Simulation summary

r2SCAN-D4//ωB97X-D3(BJ) gives the gas-phase dissociative ionization e⁻ + HfCpBr3 → HfBr3⁺ + Cp + 2 e⁻ (remark: not checked against measurements) an E_th (thermochemical, 0 K) of 11.90 eV.
HSE06 hybrid DFT predicts that interstitial Cu in rutile MgF2 (remark: a lower state may be missing; less sure for a partly filled d or f shell; the host's gap may be too narrow; this method missed its lab check) has a (+/2+) double donor level above the valence band of 3.61 eV, a (+/2+) double donor level below the conduction band of 5.86 eV, a (−/+) transition level above the valence band of 7.90 eV and a (−/+) transition level below the conduction band of 1.57 eV.